DFT results

a Si dangling bond (backed by two Si and one O) near the interface of Al2O3 on Si(001) (0.6 Å into the Si from interface 2, the lower (001) face of Si against Al2O3, total charge 0, reaction: Si-F + H2O → Si-OH + HF) was studied in HSE (remark: one path at one site in one model; an end point may not be fully relaxed; the path dips below its end; not checked against measurements), where its reverse reaction barrier equals 0.60 eV and its reaction energy (negative = exothermic) equals 1.37 eV. an O vacancy near the SiO2/4H-SiC interface on the polar basal-plane faces (3.5 Å into the amorphous SiO2 from interface 1, the Si face, (0001), of 4H-SiC against SiO2, total charge +1, reaction: Si-H-Si → Si-Si + H on a nearby anion) was studied in HISS (remark: one path at one site in one model; the products have a lower arrangement; not checked against measurements), where its reverse reaction barrier equals 1.74 eV and its reaction energy (negative = exothermic) equals 1.08 eV.